Computed values

compound, space group, system, method, remark, isotropic HFCC for ¹³C [MHz], ¹³C anisotropic hyperfine parameter b (A∥ = a + 2b) [MHz], integrated spin magnetization in the atom's Voronoi volume [electrons]
4H-SiC, P63mc, "S on C's site next to a vacancy of Si, 4H polytype, charge +1, spin 3/2, on the hexagonal site of Si and the quasi-cubic site of C, about Cs symmetry, nucleus: C with 4 Si at 1.88 to 1.89 Å, 2.91 Å from the atom with the most spin, mean of 2 alike", DD-PBE0 on HSE06 geometries, a state with opposed spins is lower; the ground state is unsure, 6.08, 1.86, 0.050